DFT results

Compound & Symmetry & Case & Method & Remark & Result \\
\hline
ordered In0.25Ga0.75As0.125Sb0.875 & Cm & neutral V_Ga defect (site 5 of 6), 48-atom supercell & r²SCAN & doubtful: the moment doesn't fit the electron count, so bands are partly filled on this k-mesh & net μ_spin per cell 0.778 μB; largest local magnetic moment (spin contribution) 0.128 μB \\
Ni2Mg & Fd-3m & Co_Ni defect, 1-in-16 replacement & GGA-PBEsol & doubtful & net μ_spin per cell 2.005 μB \\
Na2TiGeO5 & P4/nmm & Ga substituting for Ge, 1 in 4 & r²SCAN+D3(BJ)-ATM & - & net μ_spin per cell 1 μB; largest local magnetic moment (spin contribution) 0.113 μB \\
Al6As5Sb & C222 & neutral V_As defect (site 2 of 3), 24-atom supercell & HSE & doubtful & net μ_spin per cell 0.251 μB; largest local magnetic moment (spin contribution) 0.022 μB \\
AlGa2BN4 & P-42m & neutral V_Ga defect, 32-atom supercell & DFT-LDA & - & net μ_spin per cell 3 μB; largest local magnetic moment (spin contribution) 0.522 μB \\
ordered Mg0.25Cd0.5Zn0.25O & P3m1 & neutral V_Cd defect (site 3 of 4), 48-atom supercell & HLE16 & doubtful: the moment doesn't fit the electron count, so bands are partly filled on this k-mesh & net μ_spin per cell 1.767 μB; largest local magnetic moment (spin contribution) 0.471 μB \\
Cs2SCl4Br2 & I4/mmm & Se_Br defect, 1-in-8 replacement & HSE & - & net μ_spin per cell 1 μB; largest local magnetic moment (spin contribution) 0.489 μB \\
Li2B4O7 & I41cd & F_O defect (site 3 of 4), 1-in-28 replacement & TASK & - & net μ_spin per cell 0.997 μB; largest local magnetic moment (spin contribution) 0.306 μB \\
cubic perovskite VCsF3 & - & neutral F_i defect, 30-atom supercell & LDA+U & doubtful & net μ_spin per cell 0.001 μB; largest local magnetic moment (spin contribution) 2.737 μB \\
2H-CuScO2 & - & Sr_Sc defect, 1-in-8 replacement & EV93 & - & net μ_spin per cell 1.002 μB; largest local magnetic moment (spin contribution) 0.117 μB \\
kesterite-type SnZnCu2S4 & - & Bi_Sn defect, 1-in-5 replacement & mBEEF & - & net μ_spin per cell 0.937 μB; largest local magnetic moment (spin contribution) 0.077 μB \\
Al2CaO4 & P21/m & Bi_Ca defect, 1-in-4 replacement & r²SCAN+D3(BJ) & - & net μ_spin per cell 1 μB; largest local magnetic moment (spin contribution) 0.187 μB \\
Ta2O5 & Pmmn & Rh_Ta defect, 25% Rh substitution & DFT-LDA & doubtful & net μ_spin per cell 0.111 μB; largest local magnetic moment (spin contribution) 0.076 μB \\
CuSeO4 & C2/c & Ta_Se defect, 1-in-6 replacement & r²SCAN & - & net μ_spin per cell 5 μB; largest local magnetic moment (spin contribution) 0.693 μB \\
W2ZnLa2Ba2O12 & R-3 & Ta_W defect, 1-in-4 replacement & GGA-PBEsol & - & net μ_spin per cell 0.993 μB; largest local magnetic moment (spin contribution) 0.125 μB \\
15R-SiC & - & Cd_Si defect (site 5 of 5), 1-in-35 replacement & DD-RSH-CAM & - & net μ_spin per cell 2 μB \\